{"compound": "theta-copper dialuminide", "space_group": "I4/mcm, no. 140", "method": "RPBE//rev-vdW-DF2", "ΔE_f [eV per atom]": -0.15, "measured": "formation enthalpy -9.75 kcal/mol (298 K)"}
{"compound": "gallium monoarsenide", "space_group": "F-43m, no. 216", "system": "Mn_Ga at the (111) CTB, twinned by rotation, not reflection, net charge -1", "method": "r2SCAN meta-GGA", "remark": "not checked against measurements", "dopant segregation energy at the site closest to the fault plane, taken from the side of the polar fault with the lower dopant energy, negative values meaning segregation is favored [eV]": -0.021}
{"compound": "monoclinic ZrO2, space group P21/c, doped with aluminum (6.25% of cation sites) and containing 1.56% compensating oxygen vacancies", "system": "film constrained in plane to the (001) net of the polar phase, biaxially strained by +1%, own lowest-energy orientation, alloy modeled by one Zr30Al2O63 SQS", "method": "DFT-LDA", "remark": "not checked against measurements", "film energy relative to the polar orthorhombic phase (Pca2_1) film [meV per formula unit]": -30.1}
{"compound": "GeRhY", "space_group": "Pnma, no. 62", "system": "r2SCAN-optimized geometry with lattice parameters b < a < c", "method": "PBEsol + Boltzmann transport with a constant relaxation time", "remark": "the same calculation in r2SCAN missed its lab check on Hall coefficients for a constant mean free path", "ordinary low-field Hall coefficient R_H for B ∥ a at 295 K (negative for electrons) [×10⁻¹⁰ m³/C]": 1.94, "ordinary R_H at 295 K (H ∥ b, low-field limit, negative if electron-like) [×10⁻¹⁰ m³/C]": 2.07, "low-field ordinary Hall coeff. (295 K, B ∥ c, n-type negative) [×10⁻¹⁰ m³/C]": -3.09, "low-field ordinary Hall constant at 295 K, averaged over field directions (positive if hole-like) [×10⁻¹⁰ m³/C]": 0.306}
{"compound": "hydrogenated amorphous silicon nitride (SiN:H) with 20% H (modelled as Si44N62H26)", "system": "reaction Si-H + HF → Si-F + H2 of one molecule with one Si-H bond, at one 1.49 Å bond picked as typical, with the attacked Si bonded to 1 H and 3 N, and the leaving H to 1 Si, before the molecule comes", "method": "r2SCAN+rVV10", "remark": "the glass is a bond-switching model", "net atomic charge on the attacked Si (Bader) [e]": 2.99, "q_Bader(leaving H) [e]": -0.69}
{"compound": "oxygen vacancy in TiN(001)/amorphous HfO2/TiN(001) capacitor stack with 5.2 nm⁻² of additional oxygen", "system": "4.2 angstrom from the electrode's outer atomic plane at interface no. 2, inside non-crystalline HfO2, bonding partners 4 Hf, 8.6×10¹³ per square centimetre", "method": "HSE06 hybrid DFT", "remark": "one site in one model; the defect moves or rebonds away from this site; includes another atom's leaving its site; HSE06 and r2SCAN ended in different structures", "defect-induced gain in Bader electrons of the electrode": 0.64, "nearest Hf-Hf distance spanning the vacancy [Å]": 3.29}
{"compound": "LaNi4Si", "space_group": "Cmmm", "system": "r2SCAN structure, axes c < a < b", "method": "r2SCAN+SOC", "ρ₀λ product along a (constant mean free path approximation) [×10⁻¹⁶ Ω m²]": 17.5, "ρλ along the b axis at constant λ [×10⁻¹⁶ Ω m²]": 10.1, "ρ₀λ product along c (constant mean free path approximation) [×10⁻¹⁶ Ω m²]": 12.1, "ρλ product (constant mean free path, from the direction-averaged conductivity) [×10⁻¹⁶ Ω m²]": 12.6}
{"compound": "gaseous SnH3(SiH3)", "system": "name: trihydrido(silyl)tin", "method": "ωB97M-V//ωB97X-D3(BJ)", "remark": "not checked against measurements; the ion is at best metastable", "electron affinity E(optimized neutral) − E(optimized anion) [eV]": -0.06, "vertical detachment energy of the anion [eV]": 1.19}
{"compound": "(10-14) facet of MgCl2", "system": "reaction Mg* + PMe3(g) → Mg(PMe3)* at a top Mg atom (originally bonded to 5 Cl), A = 1.56 nm² per surface cell", "method": "RPBE//r2SCAN+rVV10", "remark": "not checked against measurements", "ligand-uptake reaction energy [eV]": -0.44}
{"compound": "indium monophosphide", "system": "interstitial hydrogen atom, charge state +1", "method": "r2SCAN meta-GGA", "minimum hydrogen–phosphorus separation r_min [Å]": 1.42, "minimum hydrogen–indium separation r_min [Å]": 2.16, "d(H–In) for the 2nd–4th nearest In atoms [Å]": 3.22}
{"compound": "monoclinic ZrO2", "space_group": "P21/c", "system": "interstitial N, in its lowest form at each charge", "method": "r2SCAN meta-GGA", "remark": "the supercell may bias an open shell's anisotropy; not checked against measurements", "biaxial strain coefficient of the formation energy ((001) plane, tensile strain positive) in charge state +2, Fermi energy at the valence-band maximum [meV/%]": -90, "slope of defect formation energy vs. tensile strain, uniaxial stress along [100], charge +2, Fermi level at the valence band edge [meV/%]": 16}
{"compound": "iridium", "space_group": "Fm-3m, no. 225", "system": "under equibiaxial tensile strain in the (111) plane, relaxed along the normal", "method": "r2SCAN meta-GGA", "smallest elastic wave modulus when biaxially strained by 4% [GPa]": 138.0, "smallest elastic wave modulus when biaxially strained by 6% [GPa]": 108.5}
{"compound": "P_Mo in the outermost atomic layer of Mo(110)", "method": "RPBE on rescaled rev-vdW-DF2 geometries", "remark": "the same calculation in rev-vdW-DF2 missed its lab check on pure metals", "energy change on replacing one molybdenum atom with phosphorus drawn from gaseous PH3 less 3/2 H2, the removed atom going to solid molybdenum [eV]": -1.53, "ΔE_seg (this site minus the equivalent site at 4.4 Å depth) [eV]": -1.82}
{"compound": "reaction C2H4* → 2 CH2* on Si/Ti-terminated C54-TiSi2(131) (axes a < b < c)", "method": "harmonic transition-state theory on rev-vdW-DF2", "remark": "this method missed its lab check on barriers", "log10 k_fwd (s⁻¹) at 200 °C": -0.2, "log10 k_fwd (s⁻¹) at 300 °C": 2.2, "log10 k_fwd (s⁻¹) at 400 °C": 3.9, "lg(k_rev/s⁻¹) at 300 °C, site-normalised, unit coverages": -1.7, "common logarithm of the reaction probability per molecule striking the surface from the gas at 300 °C": -3.7}
{"compound": "gaseous WCp2H2⁺", "system": "doublet, cation of: bis(cyclopentadienyl)dihydridotungsten", "method": "ωB97X-D3(BJ)", "ZPE correction [eV]": 5.137}
{"compound": "m-hafnium(IV) oxide", "system": "defect pair of a nitrogen dopant on an oxygen site and a vacant oxygen site, charge 0, spin 1/2, on the O site with 4 Hf at a mean 2.20 Å and the O site with 3 Hf at a mean 2.08 Å, about C1 symmetry, nucleus: Hf with 6 O at 2.06 to 2.25 Å and 1 N at 2.19 Å, 6.16 Å from the atom with the most spin", "method": "PBEsol on HSE06 geometries", "remark": "hardly checked against measurements for such a metal; the orbital term is left out, and may be large; the isotropic part lacks core polarization", "¹⁷⁷Hf isotropic hyperfine parameter a_iso [MHz]": 21.0, "axial part (A∥ − A_iso)/2 of the ¹⁷⁷Hf hyperfine tensor [MHz]": 0.92}